| formula | system | method | remark | shortest bond from adsorbate Al to surface Ru [Å] |
|---|---|---|---|---|
| AlMe2(OiPr) adsorbed on bare Ru(0001) | not dissociated, surface concentration 0.99E14 cm-2 | rev-vdW-DF2 | at best metastable, as a reacted form is lower in r2SCAN+rVV10 | 2.54 |